* 4H-silicon carbide, pair made of Al on the Si site and B on the C site, 4H polytype, charge -1, spin 1/2, on the hexagonal site of Si and the quasi-cubic site of C, about Cs symmetry, nucleus: B with 3 Si at 1.91 Å and 1 Al at 2.12 Å, part of the defect and with the most spin: PBEsol on HSE06 geometries isotropic ¹¹B hyperfine coupling a 17.6 MHz, axial ¹¹B hyperfine coupling b (A∥ = a + 2b) 26.6 MHz, quadrupole coupling eQVzz/h of ¹¹B 1.98 MHz, net spin on the atom (in its Voronoi cell) 0.407 electrons
* amorphous Al$_2$O$_3$ with a surface OH density of 7.2 nm⁻², C atom (bonded to 3 H and O; C-O 1.44 Å) of intact adsorbed SiPh(OMe)3, coverage 0.45 × 10¹⁴ cm⁻²: r²SCAN+rVV10 (remark: one small patch, and a learned potential made the glass; the surface is metastable, as it has a lower form) bond length C-H 1.09 Å, height above the adsorbate-free surface's top heavy atom 2.3 Å
* CH$_3$O(ads) on RuAl(110) with Al/Ru termination: RPBE//rev-vdW-DF2 (remark: the same calculation in rev-vdW-DF2 missed its lab check) formation energy (against CH4(g), H2O(g) and H2(g)) 0.98 eV
* nitrogen-doped γ-InSe, R3m, with N substituting for 2% of the Se atoms (3.4×10²⁰ /cm³), bulk, neutral dopants in a periodic supercell, site with 3 In neighbors below the layer midplane (along z), pristine r2SCAN+rVV10 lattice constants, 3m site symmetry, SOC neglected: r²SCAN on r²SCAN+rVV10 geometries (remark: not checked against measurements; another form is close in energy, and other methods may prefer it; its carriers are neither clearly free nor bound) shift of the conduction band edge on doping (aligned at the host's cores) -0.036 eV, spectral weight kept by the conduction band edge 98 %, share of the conduction band edge on N 0.8 %, spin splitting of the conduction band edge (minority minus majority) 0.016 eV